Q: What does r2SCAN give for a Zn atom (neighbours O at 1.88, 1.88 and 1.89 Å; nearest metal Zn at 3.07 Å; 2.21 Å from the defect) at an O vacancy (charge +2; the missing O was bonded to 2 In and 2 Zn; nearest metals Zn at 2.2 Å, In at 2.3 Å, In at 2.4 Å, Zn at 2.5 Å and Zn at 3.4 Å) in InGaZnO4 (amorphous) (remark: such values missed their lab check; a learned potential made the glass)?
A: The ⁶⁷Zn C_Q is 58.4 MHz and the quadrupolar asymmetry parameter ηQ is 0.18.